- MgAg2GeTe4 (I-42m), (100) surface, 9.5 Å film: SevenNet-l3i5 (machine-learned potential) specific surface energy 0.42 J m-2
- Ta2TiO6 (C2/m): mBEEF electronic density of states near the Fermi level (within about 0.4 eV) 0.328 states/eV per atom, spin polarisation in the vicinity of the Fermi level 56.14 %, largest local spin magnetic moment μ_spin 1.126 μB
- Ir5Rh(1 1 0) surface (Amm2), 4.6 Å thin film: GAM (remark: doubtful) electronic density of states near the Fermi level (within about 0.2 eV) 1.679 states/eV per atom
- HgZn3Se4 (P3m1), (11-20) surface, 8.1 Å film: PBEsol ionization energy 5.69 eV